Calculated properties

ordered Ba0.25Sr0.75NiSi (I4mm, tetragonal) by optPBE-vdW -> V/N 24.3 Å³ per atom
MgAgPdAu (Pmmm, orthorhombic) by PET-OMAD-S (machine-learned potential) -> V/N 16.0 Å³ per atom
Li2HgGeS2Se2 (C2, monoclinic) by DFT-PBEsol -> V/N 22.4 Å³ per atom
LaSnO (P4/nmm) by DFT-PBEsol -> V/N 22.6 Å³ per atom
Nb5Ag (Cmmm) by HSEsol -> V/N 17.3 Å³ per atom
ZnSc2SnN4 (I-4, tetragonal) by DFT-PBEsol -> V/N 13.8 Å³ per atom
Cs2MoOF5 (I4mm, tetragonal), -2.4% biaxial strain parallel to (001) by DFT-PBEsol -> V/N 20.4 Å³ per atom
ordered In0.8Al0.2N (R3m, rhombohedral) by BEEF-vdW -> V/N 15.1 Å³ per atom